Task: estimate the PBEsol on HSE06 geometries result for a S dopant on an O site paired with a Sn dopant on a Hf site (S<sub>O</sub>–Sn<sub>Hf</sub>) in monoclinic HfO<sub>2</sub> [P2<sub>1</sub>/c, no. 14] (charge +1, spin 1/2, on the O site with 3 Hf at a mean 2.08 Å, about C1 symmetry, nucleus: Hf with 6 O at 2.06 to 2.18 Å and 1 S at 2.48 Å, 2.48 Å from the atom with the most spin) (remark: this charge is never the stable one; the isotropic part lacks core polarization).
Answer: ¹⁷⁷Hf Fermi contact hyperfine interaction -6.91 MHz and dipolar ¹⁷⁷Hf hyperfine coupling constant T (A∥ = a<sub>iso</sub> + 2T) -0.47 MHz